Crystal, Symmetry, System, Method, Remark, Result, measured
orthorhombic Na₂Ga₂GeS₆, "Fdd2, #43", "Pb_Ge, 1 in 4", PBEsol, -, energy of substitution 1.38 eV, -
(1 1 0) tetragonal Pt₃PdNi₄ surface, "P4mm, #99", 5.7 Å film, MACE-MPA-0 (machine-learned potential), -, surface formation energy 1.92 J m⁻², -
tetragonal Cr₂Co₅Ni, "I4/mmm, #139", -, PBEsol, doubtful, mean density of states in a window of roughly ±0.4 eV centred on EF 1.161 states/eV per atom; spin polarisation of the electronic states near the Fermi level -50.98 %; Voigt–Reuss–Hill shear modulus 159.5 GPa; Young's modulus (Voigt–Reuss–Hill average) 388.6 GPa; largest on-site spin moment 1.552 μB; mixing energy relative to CrNi₃ and CrCo₃ in the Pm-3m structure 6.411 meV/atom, -
(0 0 1) monoclinic Y₂PdGe surface, "P2₁/m, #11", 14.5 Å film, PBEsol, -, surface formation energy 1.33 J m⁻², -
rhombohedral BaMg₂Zn₂Ge₂, "R-3m, #166", -, PET-OMat-S (machine-learned potential), without LO-TO splitting, highest optical phonon frequency at Γ 261 cm-1, -
tetragonal TaRh₂Ni, "P4/mmm, #123", -, r2SCAN, -, mean density of states in a window of roughly ±0.4 eV centred on EF 0.642 states/eV per atom, -
In6GaP5As2, Cm, "neutral Ga-on-As antisite (site 2 of 2), 42-atom cell, from the pure elements", r2SCAN+D3(BJ), doubtful, formation energy E_f 2.08 eV, -
tetragonal Ir₄RhAl₅, "P4/mmm, #123", -, HSE06, -, mean density of states in a window of roughly ±0.2 eV centred on EF 0.125 states/eV per atom, -
cubic Co₂FeSi, "Pm-3m, #221", -, LDA, -, net magnetic moment μ 1.17 μB per atom, Co2FeSi (Fm-3m): saturation moment per atom = 1.49 μB
Sc2TiB6, P6/mmm, "(10-10) surface, 4.6 Å film", r2SCAN+D3(BJ)-ATM, -, mean density of states in a window of roughly ±0.2 eV centred on EF 0.331 states/eV per atom, -
orthorhombic Ca₃Ga₂Ge₂, "Immm, #71", "Gaᵢ (q = 0), 35-atom cell", LDA, -, mean density of states in a window of roughly ±0.4 eV centred on EF 0.313 states/eV per atom, -
BSeS, P-1, "As substituting for Se, 1 in 12", rVV10, -, energy of substitution 0.91 eV, -
monoclinic BiSb₃Te₆, "P2₁/m, #11", -, PBEsol, -, ΘD (elastic) 108.6 K, -
(10-10) trigonal WCo₄Al surface, "P-3m1, #164", 12.0 Å film, HISS, -, mean density of states in a window of roughly ±0.2 eV centred on EF 0.233 states/eV per atom; spin polarisation of the electronic states near the Fermi level 14.52 %; largest on-site spin moment 2.072 μB, -
monoclinic HfPt₂S₂Se₄, "C2/m, #12", "free-standing 2D crystal, 2 layers", rev-vdW-DF2, -, electron band mass 0.71 m0, -
(1 0 0) tetragonal PtPb₂ surface, "I4/mcm, #140", 7.0 Å film, r2SCAN, -, nearest-neighbor distance averaged over all atoms 2.778 Å; separation of the film's two opposite outermost atomic planes 5.524 Å; closest atom–atom distance 2.744 Å, -
trigonal HfNi₂As₂, "P-3m1, #164", -, HSE06, -, mean density of states in a window of roughly ±0.2 eV centred on EF 0.367 states/eV per atom, -
rhombohedral ZnPS₃, "R-3, #148", "free-standing 2D crystal, 4 layers", r2SCAN+rVV10, -, conduction band minimum below the vacuum level 3.72 eV, -
HPbSeBr, C2/m, "S substituting for Br, 1 in 6", r2SCAN+rVV10, -, unit-cell parameter a 11.38 Å; lattice constant b 4.237 Å; unit-cell parameter c 9.368 Å; average distance from the impurity site to the 3 nearest atoms 2.834 Å; atomic volume change ΔΩ/Ω0 -1.100 %, -
pyrochlore-type La₂Zr₂O₇, -, "Mn_Zr, 1 in 8", r2SCAN+rVV10, -, energy of substitution 5.51 eV, -
triclinic K₂WO₃S, "P-1, #2", "Sb_S, 1 in 4", PBEsol, -, theoretical width of the largest electronic gap close to EF 1.414 eV; theoretical energy separation between the highest filled and lowest empty states 0.524 eV, -
Ca2Pd, P-62m, "(10-10) surface, 13.6 Å film", r2SCAN, -, surface formation energy 0.51 J m⁻², -
hexagonal NbMoCN, "P-6m2, #187", "Sb_Mo, 1 in 8", r2SCAN-L, -, mean density of states in a window of roughly ±0.4 eV centred on EF 0.434 states/eV per atom, -
B20 CoSi, "P2₁3, #198", "Hf_Co, 6.25% Hf", LDA, -, theoretical energy separation between the highest filled and lowest empty states 0.000 eV, -